formula; symmetry; system; theory; specific surface energy [J m⁻²]
chromium gallium carbide (Cr₃GaC); Pm-3m, no. 221; (310) surface; r²SCAN; 1.95